Computed values

With HSE06-D3(BJ)//r²SCAN+rVV10 with a ωB97M-V cluster correction, we obtain for the etch step (*Ge)GeCl3 + *Ge-Cl → *Ge-*Ge + GeCl4(g), where the two that stay were already bonded before the step (GeCl4 leaving, with a neighbour's Cl; once the site has reacted with 2 HCl) on Cl-terminated Ge(100)-(2×1), one Cl per dimer atom (1.28 nm² slab cell) (remark: r2SCAN+rVV10 missed its lab check on barriers; includes the strain of a crowded layer) an energy barrier of 1.67 eV and a reverse barrier from the adsorbed products of 0.86 eV.
With ωB97M-V//r²SCAN+rVV10 with a CCSD(T) cluster correction, we obtain for the etch step (*O)SiF3 + HF(g) + HF(g) → *OH + HF(g) + SiF4(g) (HF breaking the last Si-O back bond, with a second HF as the proton's relay; once the site has reacted with 1 HF) on amorphous SiO2 with an OH coverage of 4.1 nm⁻² (reactant-state bonds at one Si centre: r(Si–F) = 1.56/1.57/1.57 Å, r(Si–O) = 1.59 Å, cell area = 1.45 nm²) (remark: r2SCAN+rVV10 missed its lab check on barriers; one patch of a glass that a learned potential made; one site of one small amorphous model; the surface is metastable, as it has a lower form) an intrinsic activation energy (relative to the adsorbed reactant) of 1.54 eV, a TS energy relative to separated reactants of 0.43 eV and a reverse barrier from the adsorbed products of 1.39 eV.
Calculations on the reaction B-N + NH3 → B-NH2 + H-N of one molecule with one B-N bond in sp²-bonded a-BN (on average for 3 bonds taken as representative) with rev-vdW-DF2 on r²SCAN+rVV10 geometries (remark: barely checked against measurements; the glass is a bond-switching model; probably about 0.2 eV too low, to judge by coupled cluster on molecules; at some sites the attacked bond doesn't fully break; at some sites it includes the molecule's move from another atom, where it may react more easily; at some sites the molecule is no longer intact at the start) yield an E_act with respect to the molecule's most favorable state next to the bond of 1.92 eV.
Calculations on the reaction SiMe3Cl → C3H8ClSi* + H* (by C-H scission; SiMe3Cl = chlorotrimethylsilane) on bare Ru(0001) (1.01 nm² cell) with r²SCAN+rVV10 (remark: this method missed its lab check on barriers) yield an Ea from the adsorbed state of 0.55 eV and a TS energy relative to separated reactants of -0.32 eV.
Calculations on the reaction Ge2H6(g) → GeH3* + GeH3* (dissociative adsorption; the two halves go to facing atoms of two dimer rows) at whichever two nearby dimer atoms give the lowest path (bare Si and bare Si) on clean Ge(001)-(2×1) with a top layer of Si (in-plane supercell area 2.56 nm²) with rev-vdW-DF2//r²SCAN+rVV10 (remark: r2SCAN+rVV10 missed its lab check on barriers; a state with two lone dangling bonds may have a lower, spin-polarized form) yield an activation barrier from the adsorbed state of 0.56 eV, a transition state energy with respect to the isolated reactants of -0.05 eV, a reverse barrier of 1.77 eV and an overall activation energy, largest rise from any state to a later one of 0.56 eV.
Calculations on the reaction [C5H7O2]* + Ru(EtCp)2 → EtCp* + [C5H7O2]Ru(EtCp)* (Ru(EtCp)2 = bis(ethylcyclopentadienyl)ruthenium) at a full inhibitor layer of acetylacetone (enol) (bound by Hacac → C5H7O2* + ½ H2; 3.4 per nm²), less one molecule per cell, on clean TiN(100) surface (in-plane cell area 1.78 nm²) with rev-vdW-DF2//r²SCAN+rVV10 (remark: not checked against measurements; a structure isn't fully relaxed; from a constrained structure, not a true saddle; its electronic state is in doubt) yield an Ea from the adsorbed state of 4.90 eV.
Calculations on the etch step (*Si)2SiF2 + HF(g) + HF(g) → (*Si)SiF3 + *SiH + HF(g) (HF breaking the Si-Si back bond, with a second HF as the proton's relay; once the site has reacted with 1 HF) on mono-H-terminated Si(111), one H per top-layer Si (1.15 nm² slab cell) with RPBE//r²SCAN+rVV10 (remark: r2SCAN+rVV10 missed its lab check on barriers) yield an intrinsic activation energy (relative to the adsorbed reactant) of 1.61 eV, a TS energy relative to separated reactants of 1.34 eV and a reverse barrier from the adsorbed products of 2.09 eV.
Calculations on the reaction RuO4 → RuO4* (between the inhibitors) at a full inhibitor layer of butanoic acid (bound by nPrCOOH → C4H7O2* + ½ H2; 6.1 per nm²) on bare Cu(111) surface (in-plane cell area 1.48 nm²) with r²SCAN+rVV10 (remark: not checked against measurements; the adsorbed precursor is ionized, so this holds only at about one per cell; the inhibitors move aside, over an unknown barrier; the top may be a constrained point on the way into the layer) yield an Ea from the adsorbed state of 1.57 eV.
Calculations on the reaction O-H* + O-MoO2Cl* → (O)2MoO2* + HCl (later ligand exchange; following O-H* + MoO2Cl2 → O-MoO2Cl* + HCl; the grafted Mo is bonded to two O of the surface) on hydroxylated monoclinic HfO2(-111), with 2.3 terminal OH and 2.3 bridging OH per nm² (1.31 nm² cell) with rev-vdW-DF2//r²SCAN+rVV10 (remark: r2SCAN+rVV10 missed its lab check on barriers; a higher saddle may lie on the way; a lower path may exist; the saddle may be that of another motion) yield an activation energy Ea of 3.00 eV and a reverse reaction barrier measured from an intermediate of 0.44 eV.
Calculations on the reaction Si2H6(g) → Si2H5* + H* (dissociative adsorption) at the two atoms of one dimer (bare Si and bare Si) on clean Si(001)-2×1, with one Sn atom in the nearest like top site that isn't bonded to the site (2.36 nm² cell) with HSE06-D3(BJ)//r²SCAN+rVV10 (remark: r2SCAN+rVV10 missed its lab check on barriers) yield an activation barrier from the adsorbed state of 0.26 eV, a transition state energy with respect to the isolated reactants of -0.57 eV, a reverse barrier of 2.07 eV and an overall activation energy, largest rise from any state to a later one of 0.26 eV.
Calculations on the reaction H* + H* → H2(g) (recombinative desorption) at the two atoms of one dimer (Ge-H and Ge-H) on Si0.75Ge0.25(001) 2×1, H-covered, strained to Si, −1.0% (in-plane supercell area 2.36 nm²) with HSE06-D3(BJ)//r²SCAN+rVV10 (remark: r2SCAN+rVV10 missed its lab check on barriers; one random arrangement of the alloy) yield an activation energy Ea of 2.28 eV and a reverse barrier from the adsorbed products of 0.88 eV.
Calculations on the reaction O-H* + AlMe2(OiPr) → O-AlMe(OiPr)* + CH4 (first ligand exchange) on hydroxylated hexagonal La2O3(0001) (10.0 OH nm⁻²) (in-plane supercell area 1.20 nm²) with r²SCAN+rVV10 (remark: this method missed its lab check on barriers; a higher saddle may lie on the way) yield an activation barrier from the adsorbed state of 0.83 eV, a transition state energy with respect to the isolated reactants of -2.13 eV and a reverse barrier from the adsorbed products of 1.76 eV.
Calculations on the etch step (*N)2(*NH)Si(NH2) + FNO(g) → (*N)2(*NH)SiF + NH2(NO)(g) (FNO replacing NH2) on β-Si3N4(0001) passivated by 6.0 NH2 and 6.0 NH per nm² (1.50 nm² slab cell) with HSE06-D3(BJ)//r²SCAN+rVV10 with a CCSD(T) cluster correction (remark: r2SCAN+rVV10 missed its lab check on barriers; a lower path may exist) yield an intrinsic activation energy (relative to the adsorbed reactant) of 0.61 eV, a TS energy relative to separated reactants of 0.50 eV and a reverse barrier from the adsorbed products of 2.59 eV.
With HSE06-D3(BJ)//r²SCAN+rVV10, we obtain for the etch step HF(g) → F (on 1 Ti) + H (on 1 O) (HF splitting its H-F bond, starting over Ti and O) on fluorinated anatase TiO2(001), with 4.7 terminal F per nm² (1.28 nm² cell) (remark: not checked against measurements) an intrinsic activation energy (relative to the adsorbed reactant) of 0.16 eV, a TS energy relative to separated reactants of -0.11 eV, a reverse barrier of 0.59 eV and an overall energy barrier (largest energy rise from any state to any later state) of 0.16 eV.
With r²SCAN+rVV10, we obtain for the etch step *AlF + *F → AlF2(g) (the Al is an adatom, and takes F from the terrace) on (111) surface of aluminum carrying 8.2 F per nm² on the terrace (1.10 nm² slab cell) (remark: not checked against measurements; other bonds change too) a ΔE‡ relative to the initial state of 0.12 eV and a reverse barrier from the adsorbed products of 0.48 eV.
Calculations on the reaction C5H7O2* + H2 → Hacac + H* at a full inhibitor layer of acetylacetone (enol) (bound by Hacac + OH* → C5H7O2* + H2O; 2.8 per nm²) on OH-covered wurtzite CoO(0001) (5.7 bridging OH/nm²) as a model for the native oxide on Co (in-plane cell area 1.40 nm²) with r²SCAN+rVV10 (remark: this method missed its lab check on layers' densities and losses; a higher saddle may lie on the way) yield an Ea from the adsorbed state of 1.36 eV and a TS energy relative to separated reactants of 1.25 eV.
Calculations on the reaction F* + H* → HF(g) (recombinative desorption) at an atom of a step's edge and the lower terrace's nearest (Si-F and C-H) on otherwise hydrogen-terminated 4H-SiC(000-1) surface with steps one bilayer high (in-plane supercell area 2.62 nm²) with r²SCAN+rVV10 (remark: this method missed its lab check on barriers; a state with two lone dangling bonds may have a lower, spin-polarized form; the saddle may be that of another motion) yield an activation energy Ea of 4.78 eV, a reverse barrier from the adsorbed products of 0.03 eV and an overall activation energy, largest rise from any state to a later one, with desorption included of 5.08 eV.
Calculations on the reaction PH2C(CH3)3(g) → PHC(CH3)3* + H* (dissociative adsorption; PHC(CH3)3 goes to the In atom and H to the P atom) at two top atoms that surface each other across a trough (bare In and bare P) on InP(110) (clean surface) (A_cell = 1.47 nm²) with RPBE//r²SCAN+rVV10 (remark: r2SCAN+rVV10 missed its lab check on barriers) yield an Ea (from the adsorbed state) of 0.64 eV, an ETS relative to the separated reactants of 0.36 eV and a reverse barrier of 0.15 eV.
With HSE06-D3(BJ)//r²SCAN+rVV10, we obtain for the reaction C4H12NOSi* + H2 → C4H13NOSi + H* at a full inhibitor layer of bis(dimethylamino)dimethylsilane (bound by SiMe2(NMe2)2 + H* → SiC4H12N* + C2H7N; 3.1 per nm²) on amorphous Ta2O5 with 4.7 OH/nm² (in-plane cell area 1.27 nm²) (remark: r2SCAN+rVV10 missed its lab check on layers' densities and losses; an unconfirmed saddle; one patch of a glass that a learned potential made; the slab has a lower form) an Ea from the adsorbed state of 1.56 eV and a TS energy relative to separated reactants of 1.51 eV.
With ωB97M-V//r²SCAN+rVV10, we obtain for the reaction O-H* + HfCp2Me2 → O-Hf(C5H5)2Me* + CH4 (HfCp2Me2 = bis(cyclopentadienyl)dimethylhafnium) on hydroxylated monoclinic ZrO2 (-111) surface with a bridging OH density of 4.5 nm⁻² (in-plane cell area 1.33 nm²) (remark: r2SCAN+rVV10 missed its lab check on barriers; includes a rearrangement of the surface) an Ea from the adsorbed state of 0.55 eV.
Calculations on the reaction RuCpEt(CO)2 → Ru(C5H5)Et(CO)* + CO* (RuCpEt(CO)2 = dicarbonyl(cyclopentadienyl)(ethyl)ruthenium) on bare Mo(110) (1.12 nm² cell) with r²SCAN+rVV10 (remark: this method missed its lab check on barriers) yield an Ea from the adsorbed state of 0.14 eV and a TS energy relative to separated reactants of -4.16 eV.
Calculations on the reaction Ga(CH3)3(g) → Ga(CH3)2* + CH3* (dissociative adsorption; Ga(CH3)2 goes to the N rest atom and CH3 to the Al adatom) at an adatom and the nearest rest atom (bare Al and bare N) on clean AlN(000-1)-2×2 with Al adatoms (1.00 nm² cell) with ωB97M-V//r²SCAN+rVV10 (remark: r2SCAN+rVV10 missed its lab check on barriers) yield an activation barrier from the adsorbed state of 0.11 eV, a transition state energy with respect to the isolated reactants of -2.91 eV and a reverse barrier of 0.84 eV.
With optB88-vdW//r²SCAN+rVV10, we obtain for the reaction MoCl5 → MoCl5* (between the inhibitors) at a full inhibitor layer of acetylacetone (enol) (bound by Hacac → C5H7O2* + ½ H2; 2.7 per nm²) on bare Co(0001) surface (in-plane cell area 1.47 nm²) (remark: not checked against measurements; the adsorbed precursor is ionized, so this holds only at about one per cell; the inhibitors move aside, over an unknown barrier; the top may be a constrained point on the way into the layer) an Ea from the adsorbed state of 2.08 eV.
Calculations on the reaction GaCl(g) + H* → GaHCl* (insertion in a surface bond) at a surface Ga atom on H-precovered GaN(0001) (3/4 ML H, 1.05 nm² supercell) with r²SCAN+rVV10 (remark: not checked against measurements) yield an activation barrier from the adsorbed state of 1.88 eV, a transition state energy with respect to the isolated reactants of 0.03 eV and a reverse barrier of 1.90 eV.
Calculations on the reaction O-H* + SnBr4 → O-SnBr3* + HBr (first ligand exchange) on hydroxylated ZnO (wurtzite) (0001), 5.6 bridging OH/nm^2 (in-plane supercell area 1.08 nm²) with ωB97M-V//r²SCAN+rVV10 (remark: r2SCAN+rVV10 missed its lab check on barriers; a higher saddle may lie on the way; the polar slab has an unscreened field; the saddle covers only a later part of the step; the saddle may be that of another motion) yield an activation barrier from the adsorbed state of 2.30 eV, a transition state energy with respect to the isolated reactants of -0.64 eV, a reverse barrier from the adsorbed products of -0.01 eV and an overall activation energy, largest rise from any state to a later one, with desorption included of 2.74 eV.
Calculations on the reaction Si-H + H2O → Si-OH + H2 of one molecule with one Si-H bond in hydrogenated amorphous silicon, with 10% H (modelled as H12Si108) (at the bond with the lowest transition state found) with r²SCAN on r²SCAN+rVV10 geometries (remark: barely checked against measurements; a learned potential made the glass; probably about 0.2 eV too low, to judge by coupled cluster on molecules) yield an E_act with respect to the molecule's most favorable state next to the bond of 1.63 eV.
Calculations on the reaction C6H6O3P* + H* → C6H6 + HO3P* at a full inhibitor layer of phenylphosphonic acid (bound by PhPO3H2 + OH* → PC6H6O3* + H2O; 3.6 per nm²) on amorphous Al2O3 with 7.2 OH/nm² (in-plane cell area 1.11 nm²) with ωB97M-V//r²SCAN+rVV10 (remark: r2SCAN+rVV10 missed its lab check on layers' densities and losses; a higher saddle may lie on the way; one patch of a glass that a learned potential made; the slab has a lower form) yield a reaction barrier of 2.96 eV.
With rev-vdW-DF2//r²SCAN+rVV10, we obtain for the reaction C5HF6O2* + H2 → Hhfac + H* at a full inhibitor layer of hexafluoroacetylacetone (enol) (bound by Hhfac → C5HO2F6* + ½ H2; 2.0 per nm²) on bare W(110) surface (in-plane cell area 1.48 nm²) (remark: r2SCAN+rVV10 missed its lab check on layers' densities and losses; the adsorbed molecule has a nearly broken bond) an Ea from the adsorbed state of 1.27 eV.
With rev-vdW-DF2//r²SCAN+rVV10, we obtain for the ligand transfer F* + Al(CH3)3 → CH3* + AlF(CH3)2, which hands CH3 to a top Sr atom (originally bonded to 7 F) on SrF2(111) (1.29 nm² cell) (remark: r2SCAN+rVV10 missed its lab check on barriers; no saddle was found; the ligand ends on another atom) an intrinsic activation energy (relative to the adsorbed reactant) of 2.52 eV.